Calculated properties

* transition state of the gas-phase reaction Hf(CH3O)(MeCp)2(CH3) + SiH3OSiOSiH3 → Hf(Si(CH3)(OSiH3)2)(CH3O)(MeCp)2, singlet path; second reactant: a molecular model of a twofold Si, which is a silylene; surface modeled: silica: ωB97X-D3(BJ) Hf-C distance (breaking bond) 2.31 Å, Hf-C Mayer bond order (breaking bond) 0.94, Hf-Si distance (forming bond) 3.51 Å, Hf-Si Mayer bond order (forming bond) 0.21, Si-C distance (forming bond) 2.79 Å, Si-C Mayer bond order (forming bond) 0.15
* gas-phase reaction Hf(CH3O)(MeCp)2(CH3) + cyclo[OSiH2OSiH2OSiH2] → Hf(OSiH2OSiH2OSiH2CH3)(CH3O)(MeCp)2, second reactant: a molecular model of a siloxane ring of three Si; surface modeled: silica: ωB97X-D3(BJ) Hf-C distance (reacting bond in the first reactant) 2.27 Å, Hf-C Mayer bond order (reacting bond in the first reactant) 1.07, Hirshfeld charge on the Hf in the first reactant 0.56 e, Si-O distance (reacting bond in the second reactant) 1.64 Å, Si-O Mayer bond order (reacting bond in the second reactant) 1.11, Hirshfeld charge on the Si at the reaction site in the second reactant 0.51 e